clean m-ZrO2(-111), Al atom (bonded to 3 Cl, and to O of the surface) of intact adsorbed AlCl3, coverage = 0.75/nm2 by r²SCAN on r²SCAN+rVV10 geometries (remark: at best metastable, as a reacted form is lower) → Q_Bader of Al (ground state) 2.41 e, Bader charge of Al with the core hole (hole charge included) 2.65 e, increase in the adsorbate's Bader electron population with the core hole (an overestimate of the charge transfer) 0.23
CH3OH* → CH3O* + H* on Ir(111) precovered with 1.9 hfac nm⁻², 1.61 nm² cell, hfac: hexafluoroacetylacetonate by RPBE//rev-vdW-DF2 (remark: the barrier may be too high, as the path starts above the reactants' lowest state; the reactant is unbound in this method, so this means little) → activation barrier relative to the adsorbed reactant 1.20 eV
Si(100)-2×1 with the dangling bond of every dimer atom saturated by one I, etch step (*Si)2(*SiI)SiI + F2(g) → (*Si)2SiIF + *SiIF (F2 breaking the Si-Si dimer bond), 1.18 nm² slab model by r²SCAN+rVV10 (remark: not checked against measurements; a ligand bridges two atoms, which the equation doesn't show; includes the strain of a crowded layer) → energy change on forming the product from the separated reactants -6.02 eV
elementary step Mo(PF3)* → Mo* + PF3* on the Si-terminated Mo5Si3(110) slab by harmonic transition-state theory on optB88-vdW//rev-vdW-DF2 (remark: the same calculation in rev-vdW-DF2 missed its lab check on barriers; a ligand is bound by another atom than usual) → log10 kf(200 °C) in s⁻¹ 0.8, log10 kf(300 °C) in s⁻¹ 2.9, log10 kf(400 °C) in s⁻¹ 4.4